elementary step CHCHCHCC* + * → CHCHCC* + CH* on Al-terminated Ni2Al3(10-11) by rev-vdW-DF2 => TS bond distance of the cleaving C–C bond 2.07 angstrom, ν_imag of the transition state (magnitude, slab frozen) 311 1/cm, q_Bader(ads) at the TS -5.07 e, ZPE correction to E_a,fwd -0.12 eV
ring opening of adsorbed cyclo[CCCHCHCH] to adsorbed CHCHCCCH on the mixed Co/Si-terminated CoSi2(110) surface by rev-vdW-DF2 (remark: the barrier may be far too high, as the path may not begin at the reactant's lowest pose) => TS bond distance of the cleaving C–C bond 2.24 angstrom, ν_imag of the transition state (magnitude, slab frozen) 242 1/cm, q_Bader(ads) at the TS -2.84 e, ZPE correction to E_a,fwd -0.18 eV